Calculated properties

compound	case	functional	remark	result
gaseous bis(bis(trimethylsilyl)amido)tin (Sn(hmds)2)	C atom (bonded to 3 H and Si; one of 12 alike), molecule in isolation	RPBE ΔSCF on r2SCAN+rVV10 geometries	-	core-level C 1s binding energy (from the vacuum level, calibrated to one measured line) 289.30 eV; core-level C 1s binding-energy shift (relative to C bonded to 4 H in gaseous CH4) -1.54 eV
(101) surface of α-cristobalite SiO$_2$ with a single-silanol density of 4.9 nm⁻²	C atom (in a molecule with no bond to the surface; bonded to 2 H and 2 C; one of 4 alike) of intact adsorbed HexSH, surface concentration Γ = 0.61 nm⁻²	PBEsol ΔSCF on r2SCAN+rVV10 geometries	its lab check passed, but had no case like this	core-level C 1s binding energy (from the vacuum level of the adsorbate-free surface, calibrated to one measured line) 289.89 eV
clean Si(100)-p(2×2) surface with asymmetric dimers	C atom (bonded to 2 O and C, and to Si of the surface) of intact adsorbed EtCOOH, surface concentration Γ = 0.85 nm⁻²	HSE06 ΔSCF on r2SCAN+rVV10 geometries	-	core-level C 1s binding energy (from the vacuum level of the adsorbate-free surface, calibrated to one measured line) 291.65 eV
bare C54-TiSi2(001)	C atom (in CH3; bonded to 3 H, and to Si and Ti of the surface) of reacted GaMe3 (split into C2H6Ga (on Si and Ti) and CH3 (on Si and Ti)), coverage 0.64 per nm²	r2SCAN ΔSCF on r2SCAN+rVV10 geometries	its lab check passed, but had no case like this; the thin slab distorts; the surface is metastable, as it has a lower form; other products may be lower	core-level C 1s binding energy (from the Fermi level, calibrated to one measured line) 284.42 eV
gaseous (tert-butylimido)tris(diethylamido)tantalum (Ta(NtBu)(NEt2)3)	C atom (bonded to 3 H and C; C-C 1.53 Å; one of 3 alike), molecule in isolation	HSE06 ΔSCF on r2SCAN+rVV10 geometries	its lab check passed, but lacked some of these elements	core-level C 1s binding energy (from the vacuum level, calibrated to one measured line) 289.71 eV; core-level C 1s binding-energy shift (relative to C bonded to 4 H in gaseous CH4) -1.13 eV
Ru(0001), with a quarter layer of O in hcp hollows (2×2)	C atom (bonded to 3 H and Ga; C-Ga 1.97 Å; one of 2 alike) of intact adsorbed GaMe3, coverage 0.99 per nm²	PBEsol ΔSCF on r2SCAN+rVV10 geometries	its lab check passed, but had no case like this; at best metastable, as a reacted form is lower	core-level C 1s binding energy (from the Fermi level, calibrated to one measured line) 282.87 eV
AlN(10$\bar{1}$0) with one NH$_2$ on each surface Al atom and one H on each surface N atom	C atom (in C4H10Al; bonded to 2 H, C and Al; one of 2 alike) of the adsorbed product of the step N-H* + AlEt3 → N-AlEt2* + C2H6, surface concentration Γ = 1.08 nm⁻²	HSE06 ΔSCF on r2SCAN+rVV10 geometries	its lab check passed, but had no case like this; the product may have lower forms	core-level C 1s binding energy (from the vacuum level of the adsorbate-free surface, calibrated to one measured line) 287.79 eV
gaseous butanal	C atom (bonded to 2 H and 2 C; C-C 1.50 to 1.52 Å), molecule in isolation	r2SCAN ΔSCF on r2SCAN+rVV10 geometries	-	core-level C 1s binding energy (from the vacuum level, calibrated to one measured line) 291.14 eV; core-level C 1s binding-energy shift (relative to C bonded to 4 H in gaseous CH4) 0.30 eV; initial-state part of the C 1s shift (relative to C bonded to 4 H in gaseous CH4) 1.04 eV; final-state (screening) part of the C 1s shift (relative to C bonded to 4 H in gaseous CH4) -0.74 eV
amorphous Al2O3 with 7.2 F per nm²	C atom (in CH3; bonded to 3 H, and to Al of the surface) of reacted InMe3 (split into C2H6In (on F) and CH3 (on Al)), coverage 0.90 per nm²	PBEsol ΔSCF on r2SCAN+rVV10 geometries	its lab check passed, but had no case like this; one small patch, and a learned potential made the glass; the surface is metastable, as it has a lower form; other products may be lower	core-level C 1s binding energy (from the vacuum level of the adsorbate-free surface, calibrated to one measured line) 290.36 eV
(0001)-oriented β-Si$_3$N$_4$ with surface concentrations of 6.0 × 10¹⁴ NH$_2$/cm² and 6.0 × 10¹⁴ NH/cm²	C atom (in C6H18HfN3; bonded to 2 H, N and C; one of 2 alike) of the adsorbed product of the step N-Hf(NEtMe)3* + NH3 → N-Hf(NH2)(NEtMe)2* + HNEtMe (earlier: Hf(NEtMe)4 binds at N-H and loses NEtMe as HNEtMe), surface concentration Γ = 0.67 nm⁻²	r2SCAN ΔSCF on r2SCAN+rVV10 geometries	its lab check passed, but had no case like this; the product may have lower forms	core-level C 1s binding energy (from the vacuum level of the adsorbate-free surface, calibrated to one measured line) 289.17 eV
bare (110) face of RuAl	C atom (bonded to 3 H and N; one of 3 alike) of intact adsorbed NMe3, surface concentration Γ = 1.00 nm⁻²	r2SCAN ΔSCF on r2SCAN+rVV10 geometries	its lab check passed, but had no case like this	core-level C 1s binding energy (from the Fermi level, calibrated to one measured line) 285.75 eV
clean (010) face of orthorhombic NiSi (Pnma, shortest axis b)	C atom (bonded to H and 2 C, and to Si of the surface) of intact adsorbed CoCp(CO)2, surface concentration Γ = 0.89 nm⁻²	PBEsol ΔSCF on r2SCAN+rVV10 geometries	its lab check passed, but had no case like this; the thin slab distorts; the surface is metastable, as it has a lower form; partly dissociated, with a bond stretched by over 18%; a bond of the surface opens	core-level C 1s binding energy (from the Fermi level, calibrated to one measured line) 284.29 eV
hydroxylated ($\bar{1}$11) surface of monoclinic HfO$_2$ with 2.3 terminal and 2.3 bridging OH groups per nm²	C atom (in C13H17HfO; bonded to 3 C and Hf; one of 2 alike) of the adsorbed product of the step O-H* + Hf(MeCp)2Me(OMe) → O-Hf(MeCp)2(OMe)* + CH4, surface concentration Γ = 0.76 nm⁻²	PBEsol ΔSCF on r2SCAN+rVV10 geometries	its lab check passed, but had no case like this; the product may have lower forms	core-level C 1s binding energy (from the vacuum level of the adsorbate-free surface, calibrated to one measured line) 289.99 eV
H-terminated Si$_{0.5}$Ge$_{0.5}$(100)-(2×1) (one H per dimer atom)	C atom (in C5H9N2, which has no bond to the surface; bonded to 3 H and N; one of 2 alike) of reacted 1,3-dimethylimidazol-2-ylidene (turned into C5H9N2 (with H from the slab, with no bond to the surface)), surface concentration Γ = 0.82 nm⁻²	r2SCAN ΔSCF on r2SCAN+rVV10 geometries	one random arrangement of the alloy; other products may be lower	core-level C 1s binding energy (from the vacuum level of the adsorbate-free surface, calibrated to one measured line) 291.07 eV
pristine platinum (111) substrate	C atom (in C3H9Si; bonded to 3 H and Si; one of 3 alike) of the adsorbed product of the step SiMe3(NMe2) → SiMe3* + NMe2*, surface concentration Γ = 0.94 nm⁻²	RPBE ΔSCF on r2SCAN+rVV10 geometries	its lab check passed, but had no case like this; the program warned about the relaxation's electronic state; the product may have lower forms	core-level C 1s binding energy (from the Fermi level, calibrated to one measured line) 283.20 eV
pristine cobalt (0001) substrate	C atom (in CH3Ga; bonded to 3 H and Ga) of reacted GaMe3 (split into CH3Ga (on Co) and 2 × CH3 (on Co)), surface concentration Γ = 1.19 nm⁻²	PBEsol ΔSCF on r2SCAN+rVV10 geometries	its lab check passed, but had no case like this; other products may be lower; the hole is probably overscreened in this small cell	core-level C 1s binding energy (from the Fermi level, calibrated to one measured line) 284.01 eV
bare Cu(111)	C atom (bonded to 3 H and C; 3.4 Å above the adsorbate-free surface's top heavy atom; one of 2 alike) of intact adsorbed AlEt3, coverage 1.14 per nm²	RPBE ΔSCF on r2SCAN+rVV10 geometries	its lab check passed, but had no case like this	core-level C 1s binding energy (from the Fermi level, calibrated to one measured line) 284.19 eV
clean surface of InGaZnO$_4$ in the amorphous phase	C atom (in C5H5; bonded to H and 2 C, and to In of the surface) of reacted MgCp2 (split into C5H5Mg (on O and Zn) and C5H5 (on In)), surface concentration Γ = 0.86 nm⁻²	r2SCAN ΔSCF on r2SCAN+rVV10 geometries	its lab check passed, but had no case like this; one small patch, and a learned potential made the glass; other products may be lower	core-level C 1s binding energy (from the vacuum level of the adsorbate-free surface, calibrated to one measured line) 289.78 eV
gaseous tetrakis(dimethylamido)hafnium (Hf(NMe2)4)	C atom (bonded to 3 H and N; one of 8 alike), molecule in isolation	HSE06 ΔSCF on r2SCAN+rVV10 geometries	its lab check passed, but lacked some of these elements	core-level C 1s binding energy (from the vacuum level, calibrated to one measured line) 290.88 eV; core-level C 1s binding-energy shift (relative to C bonded to 4 H in gaseous CH4) 0.04 eV
pristine molybdenum (110) substrate	C atom (in C10H9ClHf; bonded to H, 2 C and Hf, and to Mo of the surface; one of 2 alike) of reacted HfCp2Cl2 (split into C10H9ClHf (on Mo), H (on Mo) and Cl (on Mo)), surface concentration Γ = 0.89 nm⁻²	r2SCAN ΔSCF on r2SCAN+rVV10 geometries	its lab check passed, but had no case like this; other products may be lower	core-level C 1s binding energy (from the Fermi level, calibrated to one measured line) 284.40 eV
p(2×2)-O/Ir(111) (0.25 ML, fcc hollow)	C atom (bonded to 3 H and Pt; 5.4 Å above the adsorbate-free surface's top heavy atom) of intact adsorbed Pt(MeCp)Me3, surface concentration Γ = 0.98 nm⁻²	RPBE ΔSCF on r2SCAN+rVV10 geometries	its lab check passed, but had no case like this; a charge-transfer final state, so the main line may lie higher	core-level C 1s binding energy (from the Fermi level, calibrated to one measured line) 284.16 eV
pristine rhodium (111) substrate	C atom (in CO; bonded to O, and to 3 Rh of the surface; one of 2 alike) of reacted Mo(CO)6 (split into C4MoO4 (on Rh) and 2 × CO (on Rh)), surface concentration Γ = 1.01 nm⁻²	RPBE ΔSCF on r2SCAN+rVV10 geometries	its lab check passed, but had no case like this; other products may be lower	core-level C 1s binding energy (from the Fermi level, calibrated to one measured line) 285.19 eV
bare (110) face of NiAl	C atom (bonded to O and W, and to Ni of the surface; one of 2 alike) of intact adsorbed W(CO)6, surface concentration Γ = 1.08 nm⁻²	PBEsol ΔSCF on r2SCAN+rVV10 geometries	its lab check passed, but had no case like this; at best metastable, as a reacted form is lower	core-level C 1s binding energy (from the Fermi level, calibrated to one measured line) 285.57 eV
gaseous bis(acetylacetonato)palladium (Pd(acac)2)	C atom (bonded to H and 2 C; one of 2 alike), molecule in isolation	HSE06 ΔSCF on r2SCAN+rVV10 geometries	its lab check passed, but lacked some of these elements	core-level C 1s binding energy (from the vacuum level, calibrated to one measured line) 289.54 eV; core-level C 1s binding-energy shift (relative to C bonded to 4 H in gaseous CH4) -1.30 eV
gaseous diisopropylamine (HNiPr2)	C atom (bonded to H, N and 2 C; one of 2 alike), molecule in isolation	PBEsol ΔSCF on r2SCAN+rVV10 geometries	-	core-level C 1s binding energy (from the vacuum level, calibrated to one measured line) 291.24 eV; core-level C 1s binding-energy shift (relative to C bonded to 4 H in gaseous CH4) 0.40 eV
gaseous diisopropyltellurium (Te(iPr)2)	C atom (bonded to 3 H and C; one of 4 alike), molecule in isolation	PBEsol ΔSCF on r2SCAN+rVV10 geometries	its lab check passed, but lacked some of these elements	core-level C 1s binding energy (from the vacuum level, calibrated to one measured line) 290.47 eV; core-level C 1s binding-energy shift (relative to C bonded to 4 H in gaseous CH4) -0.37 eV